| Formula | Symmetry | Case | Theory | Remark | Result |
|---|---|---|---|---|---|
| LaAu3SnAl | P2/m, monoclinic | - | LDA | - | N(E) within ~0.4 eV of E_F 0.410 states/eV per atom |
| PbNbO3 | Pm-3m, cubic | - | r2SCAN | - | N(E) within ~0.4 eV of E_F 0.370 states/eV per atom |
| C54 TiSi2 | - | Nb on the Ti site (NbTi), Nb doping level: 25% | revTPSS | - | N(E) within ~0.4 eV of E_F 0.288 states/eV per atom |
| ordered Ga0.5Al2.5N2As | P3m1, trigonal | Si on the N site (SiN) (site 1 of 4), 1 of 16 replaced | PBE | - | N(E) within ~0.4 eV of E_F 0.107 states/eV per atom |
| Cu5NiSn2 | Pmm2 | - | PBE | - | N(E) within ~0.4 eV of E_F 0.367 states/eV per atom |
| Mo6IrCu | P4/mmm | neutral Cu vacancy, 32-atom cell | PBE | - | N(E) within ~0.4 eV of E_F 0.897 states/eV per atom |
| SnPt3S2Se6 | P3m1 | Cl substituting for Se (site 6 of 6), 16.7% Cl | r2SCAN | doubtful | N(E) within ~0.4 eV of E_F 0.300 states/eV per atom |
| ordered Ta0.5Nb0.5C | P-6, hexagonal | N on the C site (NC) (next to 3 Nb and 2 Ta), N doping level: 5.56% | PBE | doubtful: the cells may differ in a second way, such as a distortion that only some of them made, so their differences needn't come from the stated change | N(E) within ~0.4 eV of E_F 0.478 states/eV per atom |
| B20 NiSi | P213 | Au substituting for Ni, 6.25% Au | PBE | - | N(E) within ~0.4 eV of E_F 0.392 states/eV per atom |
| B2NAs | C2/m, monoclinic | +3% biaxial strain in the (010) plane, indexed on the ordered cell | LDA | - | N(E) within ~0.4 eV of E_F 0.126 states/eV per atom |
| ordered W0.5Mo0.5Al5 | P312, trigonal | - | PBE | - | N(E) within ~0.4 eV of E_F 0.188 states/eV per atom |
| Nb12Al2GaSn | Fm-3, cubic | - | PBEsol | - | N(E) within ~0.4 eV of E_F 1.228 states/eV per atom; mixing energy relative to Nb6AlGa and Nb6AlSn in the Pm-3 structure -0.661 meV/atom |
| TiIr2NbO8 | Cmmm | - | PBE | - | N(E) within ~0.4 eV of E_F 0.344 states/eV per atom |
| PdNiGaAs | Pmn21 | Pt substituting for Pd, 1 in 8 | PBEsol | - | N(E) within ~0.4 eV of E_F 0.347 states/eV per atom |
| NbWS2Se2 | P3m1, trigonal | - | GFN1-xTB (tight binding) | - | N(E) within ~0.4 eV of E_F 0.542 states/eV per atom |
| S | P4/mmm, tetragonal | - | r2SCAN+rVV10 | - | N(E) within ~0.4 eV of E_F 0.471 states/eV per atom |
| In4N2PSb | P1, triclinic | neutral missing N atom (VN) (site 1 of 2), 32-atom host supercell | PBE | - | N(E) within ~0.4 eV of E_F 0.181 states/eV per atom |
| HfTi2N3 | P2/m | C substituting for N (site 4 of 4), 1 in 12 | PBE | - | N(E) within ~0.4 eV of E_F 0.397 states/eV per atom |
| HfZrVN3 | P3m1, trigonal | Ti on the Zr site (Ti_Zr), 1 of 4 replaced | vdW-DF-cx | doubtful: the cells may differ in a second way, such as a distortion that only some of them made, so their differences needn't come from the stated change | N(E) within ~0.4 eV of E_F 0.442 states/eV per atom |
| CoCuSi2 | Pmc21 | Pt substituting for Co, 25% Pt | r2SCAN | - | N(E) within ~0.4 eV of E_F 0.310 states/eV per atom |
| Pd3Pt2NiSi3 | Pm, monoclinic | - | WC | - | N(E) within ~0.4 eV of E_F 0.242 states/eV per atom |
| Co3Zn2 | P3m1 | - | LDA | - | N(E) within ~0.4 eV of E_F 0.908 states/eV per atom; spin polarization P close to the Fermi level -35.05 %; max. atomic spin moment m_s 1.508 Bohr magnetons |
| ThAl4C4 | I4/m | neutral Al vacancy, 27-atom cell | r2SCAN | - | N(E) within ~0.4 eV of E_F 0.384 states/eV per atom |
| Ti3AlC | Pm-3m, cubic | - | r2SCAN | - | N(E) within ~0.4 eV of E_F 0.653 states/eV per atom |
| NbW4 | I4/mmm | - | rev-vdW-DF2 | - | N(E) within ~0.4 eV of E_F 0.422 states/eV per atom |
| TiMo3C2N2 | P-3m1, trigonal | O on the C site (OC), O doping level: 12.5% | PBEsol | - | N(E) within ~0.4 eV of E_F 0.368 states/eV per atom |
| NbTi3Si2Ge2 | Pm, monoclinic | Cu on the Si site (CuSi) (site 1 of 2), 1 of 8 replaced | r2SCAN+rVV10 | - | N(E) within ~0.4 eV of E_F 0.535 states/eV per atom |
| SnGeSi | P3m1, trigonal | Al on the Ge site (AlGe) (next to 3 Ge and 1 Sn), 1 of 8 replaced | LDA | - | N(E) within ~0.4 eV of E_F 0.134 states/eV per atom |
| InGaSb2 | R3m | - | r2SCAN | doubtful | N(E) within ~0.4 eV of E_F 0.030 states/eV per atom |
| TiCoNiSi6 | Cm | Cu substituting for Ni, 1 in 4 | r2SCAN | - | N(E) within ~0.4 eV of E_F 0.268 states/eV per atom |
| WMo2C3 | P-6m2, hexagonal | neutral missing Mo atom (VMo), 24-atom host supercell | r2SCAN | - | N(E) within ~0.4 eV of E_F 0.257 states/eV per atom |
| ZrCr3Al2C2 | P3m1, trigonal | - | r2SCAN | - | N(E) within ~0.4 eV of E_F 0.660 states/eV per atom |